Computed values

Zn2Hg2SSe3 in P3m1, trigonal by MACE-MPA-0 (machine-learned potential) => c44 14.60 GPa, ν (Hill average) 0.340, polycrystalline longitudinal sound velocity 3.367 km s⁻¹, S-wave velocity of the polycrystalline material 1.659 km s⁻¹, Debye temperature derived from elastic moduli 186.6 K
MgCuP in P4/nmm by PBEsol => c44 59.02 GPa, ν (Hill average) 0.295, polycrystalline longitudinal sound velocity 6.070 km s⁻¹, S-wave velocity of the polycrystalline material 3.270 km s⁻¹, Debye temperature derived from elastic moduli 442.8 K
AgCd2GaSe4 in I-42m, tetragonal by LDA => c44 25.24 GPa, highest Gamma-point phonon wavenumber of the calculated cell 241.7 cm^-1, ν (Hill average) 0.363, polycrystalline longitudinal sound velocity 3.829 km s⁻¹, S-wave velocity of the polycrystalline material 1.775 km s⁻¹, Debye temperature derived from elastic moduli 201.9 K
YAgZnAl2 in I4mm by MACE-MPA-0 (machine-learned potential) => c44 49.27 GPa, ν (Hill average) 0.317, polycrystalline longitudinal sound velocity 4.961 km s⁻¹, S-wave velocity of the polycrystalline material 2.567 km s⁻¹, Debye temperature derived from elastic moduli 317.6 K
Bi3SbSe6 in R3m by PET-OMAD-S+D3(BJ) (machine-learned potential) => c44 39.88 GPa, ν (Hill average) 0.287
HfMo2C3 in P-3m1, trigonal by SevenNet-l3i5 (machine-learned potential) => c44 170.8 GPa, ν (Hill average) 0.324, polycrystalline longitudinal sound velocity 6.913 km s⁻¹, S-wave velocity of the polycrystalline material 3.524 km s⁻¹, Debye temperature derived from elastic moduli 527.4 K
BaPdGeSi2 in I4mm, tetragonal by SevenNet-l3i5 (machine-learned potential) => c44 23.77 GPa, ν (Hill average) 0.354, polycrystalline longitudinal sound velocity 4.132 km s⁻¹, S-wave velocity of the polycrystalline material 1.966 km s⁻¹, Debye temperature derived from elastic moduli 238.1 K
Ru2Ni in I4/mmm, tetragonal by MACE-MPA-0 (machine-learned potential) => c44 147.3 GPa, ν (Hill average) 0.278, polycrystalline longitudinal sound velocity 6.218 km s⁻¹, S-wave velocity of the polycrystalline material 3.449 km s⁻¹, Debye temperature derived from elastic moduli 484.9 K
ScZrIn6 in P4/mmm, tetragonal by PET-MAD-S 1.6 (machine-learned potential) => c44 27.66 GPa, ν (Hill average) 0.347, polycrystalline longitudinal sound velocity 3.478 km s⁻¹, S-wave velocity of the polycrystalline material 1.684 km s⁻¹, Debye temperature derived from elastic moduli 199.9 K
BaPdGaSi2 in I4mm, tetragonal by PET-OMAD-S (machine-learned potential) => c44 46.53 GPa, ν (Hill average) 0.279, polycrystalline longitudinal sound velocity 4.545 km s⁻¹, S-wave velocity of the polycrystalline material 2.516 km s⁻¹, Debye temperature derived from elastic moduli 306.8 K
KOsF6 in R-3m, rhombohedral by PBEsol => c44 6.18 GPa, maximum site-projected spin moment 1.586 μ_B, ν (Hill average) 0.348
Mg2CdHgTe4 in I-4, tetragonal by SevenNet-0 (machine-learned potential) => c44 15.46 GPa, ν (Hill average) 0.360, polycrystalline longitudinal sound velocity 3.174 km s⁻¹, S-wave velocity of the polycrystalline material 1.484 km s⁻¹, Debye temperature derived from elastic moduli 151.3 K
Zn3WN4 in I-42m, tetragonal by PET-OMat-S (machine-learned potential) => c44 81.37 GPa, ν (Hill average) 0.304, polycrystalline longitudinal sound velocity 5.528 km s⁻¹, S-wave velocity of the polycrystalline material 2.933 km s⁻¹, Debye temperature derived from elastic moduli 419.8 K
KNbS2 in P-6m2 by MACE-MPA-0+D3(BJ) (machine-learned potential) => c44 46.03 GPa, ν (Hill average) 0.261, polycrystalline longitudinal sound velocity 6.231 km s⁻¹, S-wave velocity of the polycrystalline material 3.545 km s⁻¹, Debye temperature derived from elastic moduli 434.6 K
Ba2AgAuSb2 in P-6m2, hexagonal by PET-OMat-S (machine-learned potential) => c44 20.65 GPa, ν (Hill average) 0.248, polycrystalline longitudinal sound velocity 3.187 km s⁻¹, S-wave velocity of the polycrystalline material 1.845 km s⁻¹, Debye temperature derived from elastic moduli 191.4 K
Y3IrAg2 in P-3m1, trigonal by PET-OMAD-S (machine-learned potential) => c44 34.09 GPa, ν (Hill average) 0.331, polycrystalline longitudinal sound velocity 3.978 km s⁻¹, S-wave velocity of the polycrystalline material 2.000 km s⁻¹, Debye temperature derived from elastic moduli 240.4 K